boron nitride [P-6m2], two-dimensional structure, 3 layers
functional: rev-vdW-DF2
energy of cleavage: 0.4 J m-2

ordered Hf0.4Zr0.6S2 [C2/m], two-dimensional structure, 2 layers
functional: PBE+D3(BJ)
energy of cleavage: 0.4 J m-2

cadmium chloride [R-3m], two-dimensional structure, 1 layer
functional: PBEsol+D3(BJ)
energy of cleavage: 0.4 J m-2

Sn3S4Se2 [C2/m], two-dimensional structure, 1 layer
functional: vdW-DF-C09
energy of cleavage: 0.4 J m-2